* Ir₂CoSi₆ (P3̄m1): SCAN calculated bandgap energy 0.0 eV
* diyttrium dioxide sulfide (C2/c): PBE0 calculated min. direct gap 5.092 eV